Computed values

| Compound | Symmetry | Functional | Formation energy [eV/atom] |
|---|---|---|---|
| CrS₂ | R3̄m | r2SCAN+rVV10 | -0.73 |
| AlCa₂GaPd₂ | Ibam | r2SCAN | -0.70 |